Simulation summary

transition-state theory on r²SCAN+rVV10 predicts that MoO2Cl2 adsorbed on a full inhibitor layer of dichlorodimethylsilane (bound by SiMe2Cl2 + H* → SiC2H6Cl* + HCl; 2.8 per nm²), less one molecule per cell, on a-SiO₂ (4.1 OH/nm²) (1.45 nm² of surface per supercell) (remark: not checked against measurements; one patch of a glass that a learned potential made; the slab has a lower form; with estimated vibrations) has an Arrhenius activation energy of molecular desorption at 400 °C of 0.70 eV, a log10(A_des / s⁻¹) for molecular desorption at 400 °C of 17.6, a log10[k_des,mol (s⁻¹)] at 250 °C of 10.9 and a log10[k_des,mol (s⁻¹)] at 400 °C of 12.4.
scalar-relativistic r²SCAN predicts that the isolated neutral Be–Fe diatomic system (lowest-lying state found, rV(r)/(Z_1Z_2) in atomic units) (remark: not checked against measurements) has a screening function at r = 1.4 Å of 0.00181, a screening function at r = 1.5 Å of 0.000830, a screening function at r = 1.6 Å of 0.000115, a screening function at r = 1.8 Å of -0.00117 and a screening function at r = 2 Å of -0.00179.
HSE06 ΔSCF on r²SCAN+rVV10 geometries predicts that a Si atom (in H8NSi3; bonded to 3 H and N; Si-N 1.75 Å) of reacted trisilylamine (split into H8NSi3 (on Ge) and H (on Ge)) on bare Ge(100) slab with p(2×2) dimer buckling (surface coverage 0.78 nm⁻²) (remark: its lab check passed, but had no case like this; other products may be lower) has an EB(Si 2p3/2) (adsorbate-free surface E_vac = 0, calibrated to one experimental line) of 106.12 eV.
r²SCAN+rVV10 predicts that tetragonal (P42/nmc) HfO2 with Y on 6.25% of the cation sites and compensating vacancies on 1.56% of the O sites, with the dopants filling adjacent cation planes in turn, normal to the polar phase's b axis (stress-free, Hf30Y2O63 cell) (remark: the tetragonal cell is distorted, and is tetragonal only on average) has a pseudocubic short-axis length of 5.075 Å, an intermediate edge length of the pseudocubic cell of 5.081 Å and a length of the longest pseudocubic cell edge of 5.161 Å.
r²SCAN+rVV10 predicts that the reaction OH(surface) + 1/2 Br2(g) → Br(surface) + 1/2 O2(g) + 1/2 H2(g) on hydroxylated m-HfO₂(001) (7.6 bridging OH nm⁻²) after exchange of 3.8 OH nm⁻² for Br (periodic surface cell, 1.05 nm² in area) (remark: not checked against measurements) has a mean differential reaction energy over the range from zero to this coverage of 1.95 eV.
scalar-relativistic MP2 gives the isolated neutral P–Hg diatomic system (lowest electronic state found, classical scattering, repulsive part of the potential, vs. center-of-mass energy) (remark: not checked against measurements) a diffusion cross section at 100 eV of 4.15 Å², a diffusion cross section at 300 eV of 2.61 Å² and a diffusion cross section at 1000 eV of 1.40 Å².
HSE06 on r²SCAN geometries predicts that a Zn atom (bonded to 4 O; 2.85 Å from the defect) at an O vacancy holding one H (charge +1; as H on metal; the missing O was bonded to 1 In, 1 Ga and 1 Zn; nearest metals Ga at 1.8 Å, In at 2.0 Å, Zn at 2.8 Å, In at 3.4 Å and Zn at 3.7 Å) in a-InGaZnO (In:Ga:Zn = 5:1:6) (remark: such values missed their lab check; a learned potential made the glass) has a zinc-67 quadrupolar coupling C_Q of 26.1 MHz.
optB88-vdW//rev-vdW-DF2 gives the reaction CH3CHCH2* → CH2CHCH2* + H* on Ru(0001) (remark: not checked against measurements) a reaction energy for separately adsorbed reactants and products of -0.25 eV.
HISS gives H interstitial in amorphous Ga-Zn-O (Ga:Zn = 5:1) (174-atom model no. 6, EF = E_CBM, chemical potential from ½H₂) (remark: a learned potential made the glass; not checked against measurements) a site-minimum formation energy, charge +1 of -0.63 eV and a most-stable-site formation energy (charge -1, only hydridic H counted at -1) of -0.15 eV.
B3LYP-D4/C-PCM with 12 explicit outer waters gives [Ga(C₄H₄O₆)(H₂O)₄]⁺ in aqueous solution (octahedral, singlet, ligand bound by 1 alcohol O and 1 carboxyl O, protonated at alcohol O and carboxyl O; ligand, in any protonation state: L-tartrate) a mean bond length from Ga to the ligand's alcohol O of 1.918 Å, an average Ga–O(carboxyl) bond length of 2.000 Å, a d_avg(Ga–OH₂) of 2.026 Å, a no. of H-bonds donated to outer H₂O of 8 and a total number of HBs accepted from the outer solvating waters of 6.
r²SCAN+rVV10 predicts that monoclinic (P21/c) HfO2 with Te on 12.5% of the cation sites (stress-free, one quasi-random Hf28Te4O64 cell) has a mean Bader charge on Te atoms of 2.49 e, a mean Bader charge on Hf atoms of 2.73 e and a mean Bader charge on O atoms of -1.35 e.
r²SCAN-D4/SMD//B3LYP-D4 predicts that the aqueous cleavage of the Ti-N bond of Ti(OH)3-NHTi(OH)3 (a cluster model of the oxidised surface of a nitride of Ti) by HF2⁻ with NH4⁺ (explicit solvation by 3 extra waters, 1 molar etchant in preassociated form, bond from metal to entering group formed first) (remark: this method missed its lab check; the metal has fewer neighbors than in many solids, so may react far more easily than its film; the metal may hold too few waters; ωB97M-V's barriers on metals are below measured ones; forms with a further bridge, which can be much lower, were left out) has an overall free-energy barrier ΔG‡ (25 °C, largest climb from the reactants or any earlier minimum) of 23.3 kJ/mol and a lg(k/s⁻¹) per bond from Eyring theory at 25 °C and c(preassociated etchant) = 1 mol/L of 8.7.
r²SCAN+rVV10 gives cluster of 4 Re atoms on W(110) (most stable structure located, not reacted with the substrate) (remark: this method missed its lab check) an Eb = [n E_adatom/slab − E_cluster/slab − (n − 1) E_slab]/n of 0.15 eV, an adatom detachment energy (one atom, final state an isolated adatom) of 0.43 eV, an E_form per atom (vs. bulk metal) of 0.86 eV, a per-atom atomization energy of the supported cluster, to free atoms and the bare surface of 7.10 eV and a ΔE of fission into supported clusters of size 2 and 2 of 0.89 eV.
transition-state theory with Eckart tunneling on ωB97M-V//ωB97X-D3(BJ) gives the oxidative addition CuI(g) + H₂(g) → CuH₂I(g) (remark: this method missed its lab check on rates; needs a change of spin, so may be far slower; may be far slower at low pressure; a path in another spin may be far faster) a log10 of the high-pressure-limit rate constant (cm³ molecule⁻¹ s⁻¹) for the triplet pathway at 100 °C of -56.1, a log10 of the high-pressure-limit rate constant (cm³ molecule⁻¹ s⁻¹) for the triplet pathway at 200 °C of -46.4, a log10 of the high-pressure-limit rate constant (cm³ molecule⁻¹ s⁻¹) for the triplet pathway at 300 °C of -40.1 and a log10 of the high-pressure-limit rate constant (cm³ molecule⁻¹ s⁻¹) for the triplet pathway at 400 °C of -35.5.
LDA gives the Ruddlesden-Popper phase Sr₃Ti₂O₇ with 1 Hf substituted for Ti in a cell of 2 formula units (stress-free, space group C2, the ideal Ruddlesden-Popper cell's axes a ≤ b, single domain at 0 K and fixed strain) (remark: the same calculation in r2SCAN+rVV10 missed its lab check; the cell is polar, so this may be a frozen ferroelectric's response; its symmetry isn't settled) a b-axis large-signal dielectric constant κ for a ±1 MV/cm field swing of 94.2, a field-induced polarization along b at 1 MV/cm of 8.26 μC/cm² and an ESD at 1 MV/cm along b of 3.69 J/cm³.
vdW-DF2 gives AlCl3 adsorbed on bare TiN(111), ending in Ti (coverage 1.08 per nm², intact) (remark: at best metastable, as a reacted form is lower in r2SCAN+rVV10) a shortest Al-Ti bond length between adsorbate and surface of 2.80 Å.
RPBE//rev-vdW-DF2 predicts that IrI₂* -> IrI* + I* on IrSi(011) with Si termination, in the b < a < c setting has a barrier height from the adsorbed reactant to the transition state of 0.20 eV.
HSE06 on r²SCAN geometries predicts that As-site Te in the core of the 30° As-core Shockley partial in cubic gallium arsenide (GaAs) (F-43m) (Burgers vector 1/6⟨112⟩, line along ⟨110⟩, glide plane (111), core structure: glide set, with its core atoms paired along the line, one defect per 16.0 Å of line) (remark: the same calculation in r2SCAN missed its lab check in Si; the core shifts or is rebuilt, so it depends on the defects' spacing; includes the potential of a charged line, which depends on the cell) has a defect–dislocation interaction energy at EF = Eg/2 above the VBM, attraction counted as positive, charge -1 at the core and +1 in bulk of 0.39 eV and a binding energy to the dislocation in charge state +1 (positive = attractive) of 0.03 eV.
r²SCAN+rVV10 predicts that the reaction C6H6N* + H* → aniline at a full inhibitor layer of aniline (bound by aniline + OH* → C6H6N* + H2O; 4.3 per nm²) on a-InGaZnO₄ (6.9 OH/nm²) (1.16 nm² of surface per supercell) (remark: this method missed its lab check on layers' densities and losses; one patch of a glass that a learned potential made; the slab has a lower form) has a kinetic barrier of 1.51 eV, a reaction energy ΔE, products in the adsorbed state of 0.47 eV, a ΔE_rxn (separated products) of 1.36 eV and a by-product desorption energy of 0.89 eV.
r²SCAN+rVV10 on rescaled r²SCAN geometries predicts that hydrogen trapped by the aluminum vacancy in hexagonal vanadium aluminum carbide (V₂AlC) (P6₃/mmc) (H coordinated by 3 V, vacancy formation energy included, H referenced to H₂ gas and removed Al to elemental Al) (remark: not checked against measurements) has a heat of solution without zero-point correction of 2.27 eV and a ΔE_sol (with r2SCAN ZPE correction) of 2.33 eV.
LAK on r²SCAN geometries gives bulk SiGe (F-43m) in which Al substitutes for 6.25% of the Ge (N_Al = 1.5×10²¹ cm⁻³) (neutral dopants arranged periodically in an ordered alloy, fixed undoped r2SCAN cell, without spin-orbit interaction) (remark: not checked against measurements) an rms hole–defect scattering matrix element of the dopant multiplied by supercell volume Ω, for q = 0.80 Å⁻¹ at 0.36 eV from the valence band maximum of 85 eV Å³.
r²SCAN gives tetragonal titanium aluminide (TiAl) (P4/mmm) (L10 structure, in tension along [001], other stresses relaxed) an ε_trans (⊥ load, ⊥ [100]) at ε_axial = +15% of -3.8 % and an ε_trans (⊥ load, ⊥ [100]) at ε_axial = +17.5% of -4.1 %.
r²SCAN gives a Ga atom (bonded to 5 O at 1.86 to 1.97 Å) in amorphous Ga₂O₃ (sample 3, generated by quenching, no defect introduced) (remark: such values missed their lab check; a learned potential made the glass) a C_Q(⁷¹Ga) of 15.4 MHz and an electric field gradient asymmetry parameter of 0.43.
r²SCAN+rVV10 gives Ti-doped orthorhombic Pbcn Hf₀.₅Zr₀.₅O₂ with 12.5% of cation sites doped (fully relaxed Hf₁₄Zr₁₄Ti₄O₆₄ supercell, one special quasi-random structure) an effective coordination of Ti atoms of 5.6, an average first-shell bond length of Ti of 1.964 Å, an effective coordination of Hf atoms of 5.8, an average first-shell bond length of Hf of 2.077 Å, an effective coordination of Zr atoms of 5.8 and an average first-shell bond length of Zr of 2.094 Å.